DFT results

Crystal	Space group	Method	Result
RhB3S3	Cm	r2SCAN	density 4.52 g cm⁻³; energy relative to competing phases 145 meV per atom; cohesive energy E_c 5.04 eV per atom
Ca3Pd13Sb2	I4/mmm	r2SCAN	density 9.07 g cm⁻³; cohesive energy E_c 4.12 eV per atom; electronic DOS g(E_F) 0.189 per eV per atom